{"formula": "Mg2Cu", "sg": "Fddd", "case": "(010) facet, half a plane of Mg2Cu2 termination above Mg", "xc": "r2SCAN", "work function Φ [eV]": 3.59}
{"formula": "Ti0.75Zr2.25Si", "sg": "P42/n", "case": "random alloy", "xc": "r2SCAN", "V/N [A^3/atom]": 19.7}
{"formula": "RbGe3As3", "sg": "Pnma", "case": "Rb vacancy (V_Rb), growth conditions giving the lowest defect formation energy", "xc": "r²SCAN+rVV10 with HSE06 band edges", "ΔHf (EF = E_VBM + Eg/2) [eV]": 0.14}
{"formula": "Cs3ZnH5", "sg": "I4/mcm", "case": "Cu substituting for Zn (Cu_Zn)", "xc": "r²SCAN with HSE06 band edges", "E_ZPL (electron capture, initial charge 0) [eV]": 2.24, "lattice reorganization energy λ (e⁻ capture, initial q = 0) [eV]": 1.25, "average vibrational quantum for electron capture by a centre of charge 0 [meV]": 80, "classical electron capture barrier for charge state 0 [eV]": 0.20, "luminescence peak if a centre of charge 0 captures an electron radiatively [eV]": 0.99, "PL FWHM (300 K, electron capture, initial charge 0) [eV]": 0.78}
{"formula": "Heusler ScPt2In", "case": "(100) facet, half a plane of Pt termination above ScIn", "xc": "r2SCAN", "work function Φ [eV]": 4.55}
{"formula": "FeSi0.767Al0.233", "sg": "Pm-3m", "case": "statistically disordered mixed crystal", "xc": "r2SCAN", "alloy formation energy relative to the end members [meV per atom]": -41.9, "Ω (regular solution model) [eV per shared site]": -0.468, "net magnetic spin moment μ_spin [μ_B/atom]": 0.00, "theoretical density [g cm⁻³]": 6.70, "unit-cell volume increase over the Vegard value [%]": -3.0}
{"formula": "Li4InAsO6", "sg": "C2", "case": "Cr on Li's site, site 2a at 0 0.67 0, in the growth that favours it most", "xc": "r²SCAN with HSE06 band edges", "ΔHf (EF = E_VBM + Eg/2) [eV]": 0.66}
{"formula": "diopside (CaMgSi2O6)", "sg": "C2/c", "case": "Si vacancy (V_Si)", "xc": "r²SCAN with HSE06 band edges", "luminescence band width at 300 K for capture of a hole by the defect with charge -2 [eV]": 0.80}
{"formula": "Cu2MgSnTe4", "sg": "P-42m", "case": "(100) facet, half a plane of CuSn termination above 2 Te", "xc": "r²SCAN+rVV10", "directionally averaged tensile surface stress [N/m]": 0.8}
{"formula": "CaNi2O3(O2)", "sg": "Pmmn", "xc": "r2SCAN", "formation enthalpy [eV per atom]": -1.39}
{"formula": "Sm2O2(CN2)", "sg": "P-3m1", "case": "O vacancy", "xc": "DD-RSH-CAM", "remark": "further charges may be stable; 4f levels left out", "(-/2-) double acceptor level above the valence band [eV]": 5.39, "(-/2-) double acceptor level below the conduction band [eV]": 0.71}
{"formula": "MgO", "case": "Sn hopping between interstitial positions, +2 charge state", "xc": "HSE06", "E_mig for 3D diffusion [eV]": 1.76}